First-principles data

We ran r2SCAN on Ca3MgGa3 (Cmcm) and found that its resistivity times mean free path along worst axis is 32.6 ×10⁻¹⁶ Ω m².
We ran r2SCAN on Hf4MoPd (P4/mmm, #123) and found that its resistivity times mean free path along worst axis is 16.7 ×10⁻¹⁶ Ω m².
We ran r2SCAN on Ba2CuIn4Ga3 (P-4m2, #115) and found that its resistivity times mean free path along worst axis is 42.3 ×10⁻¹⁶ Ω m².
We ran r2SCAN on ZrCoSi (Pnma) and found that its resistivity times mean free path along worst axis is 33.9 ×10⁻¹⁶ Ω m² and its spin polarisation of current is -9 %.
When Y3RhGa3Sn2 (P-62m, #189) is calculated with r2SCAN, the resistivity times mean free path along worst axis is 31.2 ×10⁻¹⁶ Ω m².
When Ba4InBi4 (P42/nmc, #137) is calculated with r2SCAN+rVV10, the resistivity times mean free path along worst axis is 55.5 ×10⁻¹⁶ Ω m².
We ran r2SCAN on ScMg2In3 (P-1) and found that its resistivity times mean free path along worst axis is 21.8 ×10⁻¹⁶ Ω m².
We ran r2SCAN on Ca4Au9Al13 (P-6m2, #187) and found that its resistivity times mean free path along worst axis is 37.6 ×10⁻¹⁶ Ω m².
We ran r2SCAN+U on Sr3Fe2SnO9 (P-3m1) and found that its resistivity times mean free path along worst axis is 97.8 ×10⁻¹⁶ Ω m² and its spin polarisation of current is 99 %.
When Ca6Pd5Sn (Immm, #71) is calculated with r2SCAN, the resistivity times mean free path along worst axis is 24.6 ×10⁻¹⁶ Ω m².
When Ti6Mo5Ni (Cmmm) is calculated with r2SCAN, the resistivity times mean free path along worst axis is 12.2 ×10⁻¹⁶ Ω m².
When Mn3AlC2 (P63/mmc, #194) is calculated with r2SCAN, the resistivity times mean free path along worst axis is 326 ×10⁻¹⁶ Ω m².